Computed values

Formula  System  Method  Remark  Infrared intensity (per cell, field normal to the surface) [km/mol]
otherwise hydrogen-saturated 2×1 silicon (001) surface  band of the bend of SiH bonded to Cl and two Si (the lower in wavenumber of 2 such; one mode per cell) at the reacting site before the step Cl* + H* → HCl(g) (with one atom from each of two neighbouring top atoms that aren't dimerised (SiH-Cl and GeH-H); each site atom also has an outer H), supercell cross-section 2.4 nm²  r2SCAN+rVV10  not checked against measurements; this method's intensities are noisy on Si and Ge, and weak ones by twofold or more  0.0
amorphous SiO2 slab bearing 4.1 OH per square nanometer of surface  band of the antisymmetric C-H stretch of CH3 bonded to N (the lower in wavenumber of 2 such; 4 modes per cell) at the reacting site before the step O-H* + O-Hf(C5H5)(NMe2)2* → (O)2Hf(C5H5)(NMe2)* + HNMe2 (earlier: HfCp(NMe2)3 binds at O-H and loses NMe2 as HNMe2), supercell cross-section 1.5 nm²  DFT (PBEsol)  not checked against measurements; one small patch, and a learned potential made the glass  26